First-principles data

| Compound | Symmetry | Method | Remark | ΔH_mix relative to RuAl (Pm-3m) and RuSn (Pm-3m) [meV per atom] |
|---|---|---|---|---|
| Ru4AlSn3 | Im-3m | WC | doubtful: it includes the strain energy of another functional's geometry | -2.270 |